r²SCAN predicts that SrAu3Ga4 (space group P4/mmm) has a 450 nm reflectance of 63 %, a 550 nm reflectance of 70 %, a 633 nm reflectance of 71 % and a 650 nm reflectance of 69 %.

r²SCAN gives the Zr-Ru-Rh-Zn compound ZrRuRhZn (space group No. 47) an interband part of Im ε(ω) at a photon energy of 3 eV of 22 and an interband part of Im ε(ω) at a photon energy of 5 eV of 13.

r²SCAN gives potassium platinum silver boride (KPt6AgB2) (space group No. 191) a volume of 15 A^3/atom.

r2SCAN+U predicts that delafossite CrCuO2 has a VB1–VB2 splitting in the spin channel of the VBM of 0.00 eV.

r²SCAN predicts that GaZn2SiAs4 (space group No. 121) has a Zn 3d contribution to N(E_F) in states per eV per Zn atom of 0.041, a Ga 4s contribution to N(E_F) in states per eV per Ga atom of 0.004, a Ga 4p contribution to N(E_F) in states per eV per Ga atom of 0.041, a Si 3p contribution to N(E_F) in states per eV per Si atom of 0.038, an As 4s contribution to N(E_F) in states per eV per As atom of 0.006 and an As 4p contribution to N(E_F) in states per eV per As atom of 0.63.

r2SCAN+rVV10 gives francium neptunium chloride (Fr2NpCl6) (space group No. 225) a formation energy of -2.4 eV/atom.

r²SCAN gives the Sc-Pd-Sn compound ScPd4Sn (space group No. 12) a per-atom electron population of the occupied Sc(3d) states of 1.7, a centre of gravity of the occupied Sc 3d states with respect to the Fermi energy of -2.77 eV, a per-atom electron population of the occupied Pd(4d) states of 9.4, a centre of gravity of the occupied Pd 4d states with respect to the Fermi energy of -2.97 eV, a per-atom electron population of the occupied Sn(5s) states of 1.3 and a centre of gravity of the occupied Sn 5s states with respect to the Fermi energy of -8.28 eV.

r²SCAN predicts that DySrSi4N7 (space group No. 186) has a volume of 12 A^3/atom.

r²SCAN predicts that tantalum niobium nickel phosphide (TaNb4Ni4P4) (space group No. 87) has a resistivity × MFP, worst axis of 25.7 ×10⁻¹⁶ Ω m².

r2SCAN with spin–orbit coupling gives barium lanthanum niobium oxide (Ba2LaNbO6) (space group No. 225) a spin splitting ΔE_VB of 0.00 meV, a spin-splitting parameter α of the valence band of 0.00 eV Å, a conduction-band spin splitting Δ_c of 0.00 meV and a CB spin-splitting coefficient α of 0.00 eV Å.

r²SCAN gives copper scandium indium oxide (Cu2ScInO4) (space group No. 164) a bulk modulus B of 145 GPa.

r²SCAN gives the La-Sc-Ag compound La4ScAg (space group No. 123) a closest La–Ag contact distance of 3.29 Å and a closest La–Sc contact distance of 3.55 Å.